Computed values

Within r2SCAN, an ordered alloy with beryllium at a site fraction x = 1/8 on the indium sublattice of InP (indium phosphide) (F-43m, cubic) (cell formula In7BeP8, SG F-43m, charge 0) (remark: good to about 1 Å³) is found to have a volume change per Be atom (from the pure host) of -24.1 Å³.